Simulation summary

zinc-blende SiGe (space group F-43m), B on Si's site next to Sb on Si's site, an ordered alloy, charge 0, Cs symmetry by DFT-r2SCAN → average B–Ge bond length (4 bonds of the defect B, 64-site supercell, single k-point) 2.144 angstrom, total magnetic moment (spin contribution) 0 μ_B